DFT results

r2SCAN gives Cs2AgAs2O7 (space group Cm) a maximum local magnetic moment of 0.44 Bohr magnetons and a net magnetization of 0.00 T.

PBE gives SiB13N (space group R3m) an average volume per atom of 8.4 A^3/atom.

PBE gives CrBaI4 (space group I4/mcm) a maximum local magnetic moment of 3.64 Bohr magnetons, a net magnetization of 0.00 T and a lowest energy among non-FM spin configurations, referenced to FM of -8.7 meV per magnetic atom.

r2SCAN gives Rb2SF6 (space group C2/m) an average volume per atom of 19.0 A^3/atom.

r2SCAN predicts that GdCu3S3 (space group R-3) has a maximum local magnetic moment of 6.95 Bohr magnetons, a net magnetization of 0.00 T and a lowest energy among non-FM spin configurations, referenced to FM of -2 meV per magnetic atom.

r²SCAN+rVV10 predicts that CuK2O2 (space group Immm) has a volumetric mass density of 3.86 g cm⁻³ and a cohesive energy (E_coh) of 3.53 eV per atom.

r2SCAN gives Pd2RhTi3Si3 (space group Amm2) a calculated band gap of 0.00 eV.

PBE gives Co2YB2 (space group C2/c) a magnetic moment of 0.00 μB/atom.

r2SCAN predicts that Hg2Ce (space group P6/mmm) has an E_f of -0.51 eV per atom.

PBE+U gives V5MnO6 (space group C2/m) (remark: the magnetic order is undecided) a maximum local magnetic moment of 4.23 Bohr magnetons, a net magnetization of 0.00 T and a lowest energy among non-FM spin configurations, referenced to FM of -220 meV per magnetic atom.

r²SCAN+rVV10 gives PbF3 (space group R-3m) an average volume per atom of 14.4 A^3/atom.

r2SCAN predicts that Cu3SbSe4 (space group I-42m) has a volumetric mass density of 5.76 g cm⁻³, a ΔE vs. competing phases of -13 meV per atom, a cohesive energy (E_coh) of 3.28 eV per atom and a N(E_F) of 0.24 per eV per atom. Experiment gives Cu3SbSe4 (I-42m) a density of 6 g/cm³ (298 K, pycnometric).

r²SCAN+rVV10 gives Cs2AgGaBr6 (space group P21/m) a magnetic moment of 0.00 μB/atom.

r²SCAN+U+rVV10 predicts that PdFeOCl3 (space group C2/m) has a maximum local magnetic moment of 3.76 Bohr magnetons, a net magnetization of 0.00 T and a lowest energy among non-FM spin configurations, referenced to FM of -146 meV per magnetic atom.

a study of an altermagnet's splitting in HSE06 (with r²SCAN+rVV10's k-mesh correction) gives Os2KO5F (space group I4_1md) a mean altermagnetic spin-splitting energy calculated with the HSE06 hybrid functional of 0.082 eV.

r2SCAN gives NiCu2 (space group I4/mmm) a magnetic moment of 0.00 μB/atom.